Simulation summary

| Crystal | Symmetry | Case | Functional | Remark | E$_{surf}$ [J m⁻²] |
|---|---|---|---|---|---|
| (11$\bar{2}$0) BaSrPtSi surface | R3m | 6.4 Å thin film | r2SCAN+SOC | doubtful: it includes the strain energy of another functional's geometry | 0.6 |